Calculated properties

VTiSi2 (P21/m) by DFT-PBE => V-site bond length averaged over the 7 nearest neighbours 2.555 Å